First-principles data

Formula & Symmetry & System & Functional & Remark & Result \\
\hline
the gas-phase dissociation IrO2(OH)2⁻ → IrO2(OH)⁻ + OH & - & - & ωB97M-V//ωB97X-D3(BJ) & not checked against measurements; unsure, as CCSD(T) disagrees & dissociation energy at 0 K 2.24 eV \\
tantalum carbide & Fm$\bar{3}$m, cubic & vacancy-assisted silicon migration, on Ta's site, paired with a vacancy of Ta & r2SCAN & not checked against measurements; a saddle isn't fully relaxed; activation energies built on it missed their lab check & E$_{m}$ (3D) 4.29 eV; peak energy of the highest impurity–vacancy exchange step, measured from the most strongly bound impurity–vacancy pair 1.21 eV \\
non-crystalline Al$_{2}$O$_{3}$ & - & reaction Al-O + HF → Al-F + H-O of one molecule with one Al-O bond, at one 1.85 Å bond picked for a low transition state, with the attacked Al bonded to 5 O, and the leaving O to 3 Al at angles of 92° and 145° to the bond & r2SCAN+rVV10 & this method missed its lab check on reaction energies; a learned potential made the glass; the search is unsure in glasses with a metal; the attacked bond doesn't fully break & ΔE$_{r}$ with respect to the isolated gas molecule and the empty glass host (exothermic if < 0) -0.67 eV \\
O vacancy near the interface of amorphous Al$_{2}$O$_{3}$ on the (001) surface of bixbyite In$_{2}$O$_{3}$ & - & 7.3 Å into the bixbyite In2O3 from interface 1 & HISS & one site in one model; the same calculation in HSE06 missed its lab check & thermodynamic charge transition level ε(+2/+1) above the valence-band maximum of bixbyite In$_{2}$O$_{3}$ 3.35 eV; thermodynamic charge transition level ε(+1/0) above the valence-band maximum of bixbyite In$_{2}$O$_{3}$ 3.38 eV \\
gas-phase reaction Zn(OtBu)2 + NH3 → Zn(NH2)(OtBu) + tBuOH & - & - & PBE0-D3(BJ) & - & transition-state imaginary wavenumber (magnitude) 1091 cm⁻¹; R$_{TS}$(N-H) for bond breaking 1.311 angstrom; R$_{TS}$(Zn-O) for bond breaking 2.034 angstrom; O-H distance of the forming bond at the TS 1.198 angstrom; Zn-N distance of the forming bond at the TS 1.953 angstrom \\
GaAs (F-43m) at 6.25% Zn occupancy of the Ga site (1.4×10²¹ Zn atoms per cm³) & - & periodic array of neutral dopants, at the undoped r2SCAN lattice, no spin-orbit coupling & LAK on r2SCAN geometries & the same calculation in HSE06 missed its lab check & calculated ΔE$_{g}$ (undoped host, same hole density, jellium background) 0.001 eV; upward shift of the absorption onset energy (pristine host, same hole density, uniform neutralising background) 0.626 eV; m*$_{h}$,opt of the undoped host at matched carrier density with jellium compensation 0.456 m₀; unscreened ħω_p (undoped host, same hole concentration in jellium) 2.04 eV \\
CH$_{2}$C(O)CHCHCHCH* + O* -> CHCHCHCHC(CH)O* + OH* on Ir (211) & - & - & rev-vdW-DF2 & this method missed its lab check; a much lower path may exist & activation energy relative to the separately adsorbed reactants 1.83 eV \\
diamond cubic Si & Fd-3m & interstitial C, neutral & r2SCAN + T-matrix & not checked against measurements; rough, as its electronic state depends on the k-points; rough, as an atom is too loosely held to be harmonic & ν$_{res}$ for phonon scattering 2.8 THz \\
the gas-phase dissociative ionization e⁻ + OsCp2 → OsCp⁺ + Cp + 2 e⁻ & - & - & PBE0-D3(BJ)//ωB97X-D3(BJ) & not checked against measurements & E$_{th}$ (thermochemical, 0 K) 12.79 eV \\
Mg/Nb-substituted SrTiO$_{3}$ in the perovskite structure (1 Ti-site Mg and 2 Ti-site Nb per 8 f.u.) & - & lowest arrangement found, stress-free, space group P1, pseudocubic axes a ≤ b ≤ c, single domain at 0 K and fixed strain & r2SCAN+rVV10 with PBEsol's Born charges and ε∞ & this method missed its lab check; the cell is polar, so this may be a frozen ferroelectric's response; its symmetry isn't settled; omits the quantum motion that keeps real SrTiO3 non-polar & large-signal ε$_{r}$ (E ∥ a, ±1 MV/cm) 171; field-induced polarization along a at 1 MV/cm (stiffer sense) 13.17 μC/cm2; a-axis stored energy density U at 1 MV/cm for the stiffer polarity 4.31 J/cm³; a-axis polarisation induced by a field of 1 MV/cm in the more polarisable sense 16.94 μC/cm2; ESD at 1 MV/cm along a (softer bias polarity) 4.24 J/cm³ \\
fluorosilicate glass (SiOF) with 7% F (modelled as Si36F8O68) & - & one Xe atom, at one cell's bottleneck, in a ring of 10 Si and 10 O atoms, centred 1.17 Å from the nearest atom of the undisturbed glass, closest contact Xe to F 2.80 Å & rev-vdW-DF2 on r2SCAN+rVV10 geometries & not checked against measurements; the glass is a bond-switching model & energy barrier for permeation from the gas phase to the highest saddle point on the most favourable path through the glass 1.91 eV; overall diffusion barrier along the optimal minimum-energy path (MEP) through the glass, referenced to the lowest-energy site 2.14 eV \\
Si-Si bond-breaking attack of HF$_{2}$⁻(aq) on the Si(SiH$_{3}$)$_{2}$(OH)-SiH$_{3}$ cluster model of silicon & - & 3 further explicit waters, etchant at 1 mol/L, associative path & r2SCAN-D4/SMD//B3LYP-D4 & this method missed its lab check; no saddle was found, so a constrained structure stands in for it & relative Gibbs energy of TS2 (Si-Si cleavage, 25 °C, separated reactants = 0) 75.0 kJ/mol \\
isolated Tc⁰–Pt⁰ atom pair & - & lowest electronic state found, classical scattering by the repulsive part of the potential, by centre-of-mass energy & scalar-relativistic PBE0 & not checked against measurements & momentum-transfer cross section at 100 eV 4.93 Å²; momentum-transfer cross section at 300 eV 3.35 Å²; momentum-transfer cross section at 1000 eV 2.00 Å²; momentum-transfer cross section at 3000 eV 1.13 Å² \\
HfO2 & P42/nmc & As on O's site & r2SCAN & - & arsenic Bader net charge at a total defect charge of +7 2.88 e; arsenic Bader net charge at a total defect charge of +5 1.70 e; arsenic Bader net charge at a total defect charge of +1 -0.37 e; arsenic Bader net charge at a total defect charge of -1 -1.37 e \\
amorphous TiO$_{2}$ film surface with an areal OH density of 4.1/nm² & - & MoCl5 adsorbed on a full inhibitor layer of 3-hexyne (bound by hexyne + H* → C6H11*; 2.7 per nm²), 1.46 nm² cell & transition-state theory on HSE06-D3(BJ)//r2SCAN+rVV10 & not checked against measurements; one patch of a glass that a learned potential made; with estimated vibrations & Arrhenius parameter E$_{a}$ of molecular desorption at 400 °C 1.21 eV; base-10 logarithm of the rate constant for desorption of the intact molecule in s⁻¹ at 250 °C 6.8; base-10 logarithm of the rate constant for desorption of the intact molecule in s⁻¹ at 400 °C 9.5; base-10 logarithm of the rate constant for desorption of the intact molecule in s⁻¹ at 550 °C 11.1 \\
isolated Cd atom on a suspended pristine 1T-PtSe$_{2}$ monolayer & - & where it lands & r2SCAN+rVV10 & this method missed its lab check & out-of-plane distance from the center plane of the sheet 3.28 angstrom \\